When ScPtGa in Pnma is calculated with r²SCAN (remark: not checked against measurements), the S_F, summed over both spins is 22.6 Å⁻², the average Fermi velocity is 6.00 ×10⁵ m/s and the g(E_F), electronic density of states per atom at the Fermi level is 0.437 states/(eV atom).